{"compound": "Sr0.25La0.75Pd2Ge2", "space_group": "I4/mmm", "system": "random substitutional alloy", "method": "r²SCAN", "V/N [A^3/atom]": 20}
{"compound": "(010)-oriented BaSnO2 surface", "space_group": "P21/c", "system": "BaSnO-terminated, with O beneath", "method": "r²SCAN", "outward relaxation of surface Sn atoms relative to the slab center [Å]": 0.08, "outward relaxation of surface O atoms relative to the slab center [Å]": -0.21, "outward relaxation of surface Ba atoms relative to the slab center [Å]": -0.01}